r2SCAN run on CdCuLaAs2 (P3m1) finished: E_form = -0.81 eV atom⁻¹
PET-OMat-S (machine-learned potential) run on FeSc2C2 (C2/m) finished: E_form = -0.45 eV atom⁻¹
r2SCAN run on ZnCuKO2 (C2/m) finished: E_form = -1.13 eV atom⁻¹
PET-OMAD-S (machine-learned potential) run on C18H12AuS12 (P-1) (remark: doubtful: it includes the strain energy of another functional's geometry) finished: E_form = 0.08 eV atom⁻¹
PBEsol+D3 run on Al2Cd2S2Se3 (P-3m1) (remark: doubtful: it includes the strain energy of another functional's geometry) finished: E_form = -0.76 eV atom⁻¹
MACE-MPA-0 (machine-learned potential) run on Ag3Pd5 (C2/m), C2/m order with 46% unlike pairs finished: E_form = -0.03 eV atom⁻¹
MACE-MPA-0 (machine-learned potential) run on CoFeCu8 (Cmmm) finished: E_form = 0.05 eV atom⁻¹
PBEsol run on CdKFBrCl (Cm) finished: E_form = -1.77 eV atom⁻¹
HSE06+D3(BJ) run on SnV2PtS8 (P2/m) finished: E_form = -0.76 eV atom⁻¹
PET-OMat-S (machine-learned potential) run on Nb4Ta2Ti (C2/m) finished: E_form = 0.02 eV atom⁻¹
MACE-MPA-0 (machine-learned potential) run on HfCrIr6 (P4/mmm) finished: E_form = -0.49 eV atom⁻¹
PBEsol run on Y2CaO4 (Fd-3m) finished: E_form = -3.43 eV atom⁻¹
r²SCAN-L run on TaLaP2 (R-3m) finished: E_form = -1.15 eV atom⁻¹
r²SCAN+D3(BJ) run on Sb4Te3 (R-3m) finished: E_form = -0.09 eV atom⁻¹
PET-OMAD-S (machine-learned potential) run on PtAg15 (P-6m2) finished: E_form = 0.01 eV atom⁻¹
r2SCAN run on GaSnPd5 (P4/mmm) finished: E_form = -0.51 eV atom⁻¹
r2SCAN run on RuCoSc10 (P-1) (remark: doubtful: it includes the strain energy of another functional's geometry) finished: E_form = -0.15 eV atom⁻¹
PBEsol run on Mg4FeHf (F-43m) (remark: not the ground state) finished: E_form = 0.51 eV atom⁻¹
r²SCAN+rVV10 run on Ni5Y2Si2 (P4/mmm) finished: E_form = -0.58 eV atom⁻¹
HSE06 run on AlCa2Ba (Cmcm) finished: E_form = -0.11 eV atom⁻¹
PBEsol+D3 run on Na2CsAs (R-3m) finished: E_form = -0.45 eV atom⁻¹
MACE-MPA-0 (machine-learned potential) run on TiSc4Te3 (Pm-3m) finished: E_form = -0.52 eV atom⁻¹
PET-OMat-S (machine-learned potential) run on MoNbHf4Se6Te6 (P1) (remark: doubtful: it includes the strain energy of another functional's geometry) finished: E_form = -0.84 eV atom⁻¹
PBEsol run on CdPb6STe6 (R3m) finished: E_form = -0.37 eV atom⁻¹
PBEsol run on BeHgZn3Se5 (C2), C2 order with 50% unlike pairs (remark: doubtful: it relaxed to a cell whose proportions differ from the given one's by over 8%) finished: E_form = -0.58 eV atom⁻¹
rSCAN run on Al3BNP3 (Cm) (remark: doubtful: it includes the strain energy of another functional's geometry) finished: E_form = -0.53 eV atom⁻¹
PBEsol run on Cu2AgBa (R-3m) finished: E_form = -0.03 eV atom⁻¹
PET-OMat-S (machine-learned potential) run on Mo2VSi3C6 (P3m1) finished: E_form = 0.16 eV atom⁻¹
r²SCAN+D3(BJ) run on Zr2Si (I4/mcm) finished: E_form = -0.87 eV atom⁻¹; vs experimental value: formation enthalpy -210 kJ/mol (298 K)
LDA run on AlNiPdHf (P63mc) finished: E_form = -0.75 eV atom⁻¹
rVV10 run on Nb3VSe8 (P-6m2) finished: E_form = -0.76 eV atom⁻¹
PET-OMAD-S (machine-learned potential) run on HgPb2SSe2 (I4mm) finished: E_form = -0.37 eV atom⁻¹